Calculated properties

crystal	symmetry	functional	computed electronic band gap [eV]
orthorhombic Cs2PdS2	Immm, No. 71	HSE06	2.25